crystal & symmetry & case & theory & remark & result \\
\hline
scheelite-type hafnium germanate & - & free holes & HSE06+SOC & - & (PF/τ)_max (300 K) 25 ×10¹⁰ W/(m K² s); (PF/τ)_max (600 K) 42 ×10¹⁰ W/(m K² s); (PF/τ)_max (900 K) 47 ×10¹⁰ W/(m K² s) \\
Hg$_{3}$CdS$_{4}$ & I$\bar{4}$2m, #121 & free holes & r2SCAN+SOC & The undoped crystal's own electrons and holes change the coefficient by 10 μV/K or more up to 10¹⁸ per cm³ at 300 K, up to 10¹⁹ at 600 K and up to 10²⁰ at 900 K, and the second set's often at heavier doping and lower temperature too. Those values, of which some even have their sign reversed, hang on the gap, and on giving electrons and holes the same relaxation time. r2SCAN usually makes a gap too narrow. HSE06 gives these bands a gap of 0.82 eV & thermopower S with 1e+18 carriers/cm³ at 300 K 490 μV K⁻¹; thermopower S with 1e+19 carriers/cm³ at 300 K 363 μV K⁻¹; thermopower S with 1e+20 carriers/cm³ at 300 K 188 μV K⁻¹; thermopower S with 1e+21 carriers/cm³ at 300 K 57 μV K⁻¹ \\
LaNiO$_{2}$ & P4/mmm, #123 & temperature: 300 K & r2SCAN+U & - & median mean free path (MFP) of heat-conducting phonons 6.9 nm; median heat-carrier speed 3.1 km s⁻¹; median phonon lifetime (heat-carrying modes) 3.2 ps \\
Sr$_{3}$InP$_{3}$ & Pnma, #62 & - & r2SCAN+SOC & The undoped crystal's own electrons and holes change the coefficient by 10 μV/K or more up to 10¹⁸ per cm³ at 900 K, and the second set's often at heavier doping and lower temperature too. Those values hang on the gap, and on giving electrons and holes the same relaxation time. r2SCAN usually makes a gap too narrow. HSE06 gives these bands a gap of 1.42 eV & undoped electrical conductivity over relaxation time at 600 K 0.00015 ×10¹⁸ per Ω m s; undoped electrical conductivity over relaxation time at 900 K 0.0098 ×10¹⁸ per Ω m s \\
SrSnTe$_{2}$ & P4/mmm, #123 & - & HSE06+SOC & - & undoped electrical conductivity over relaxation time at 300 K 6.2e-05 ×10¹⁸ per Ω m s; undoped electrical conductivity over relaxation time at 600 K 0.021 ×10¹⁸ per Ω m s; undoped electrical conductivity over relaxation time at 900 K 0.22 ×10¹⁸ per Ω m s \\
Ca$_{2}$RhAgN & P4/mmm, #123 & - & r2SCAN & - & ρ(300 K) 8.3 μΩ cm \\
monoclinic lutetium nickelate & - & - & r2SCAN+U & - & root mean square displacement (RMSD) of Lu along the crystallographic a axis at 298 K 0.066 Å; √⟨u_b²⟩ of Lu at 298 K 0.058 Å; square root of the c-axis mean-square displacement (MSD) of Lu at 298 K 0.067 Å; root mean square displacement (RMSD) of Ni along the crystallographic a axis at 298 K 0.057 Å; √⟨u_b²⟩ of Ni at 298 K 0.055 Å; square root of the c-axis mean-square displacement (MSD) of Ni at 298 K 0.055 Å \\
CsCl-type iron rhodium & - & - & PBEsol & - & spin-resolved e-ph coupling parameter λ (minority spin) 1.03; electron–phonon transport coupling constant λ$_{tr}$ for minority-spin carriers 1.04 \\